Calculated properties

According to PET-OMat-S (machine-learned potential), a neutral platinum self-interstitial (Pt(i)) in ordered PtS0.4Se1.6 (space group P-3m1, no. 164) (45-atom supercell, referenced to the pure elements) (remark: doubtful: it includes the strain energy of another functional's geometry) has a formation energy of 2.18 eV.
According to PBEsol, a neutral germanium vacancy (VGe) in ilmenite-type ZnGeO3 (40-atom supercell, referenced to the pure elements) has a formation energy of 10.44 eV.
At the PBE level, a neutral strontium-on-barium antisite (SrBa) in BaSrPI (space group R3m, no. 160) (28-atom supercell, referenced to the pure elements) (remark: doubtful: it includes the strain energy of another functional's geometry) shows a formation energy of -0.02 eV.
According to PBE, a neutral silicon vacancy (VSi) (site 3 of 4) in SnGe7Si4 (space group P3m1, no. 156) (48-atom supercell, referenced to the pure elements) has a formation energy of 1.79 eV.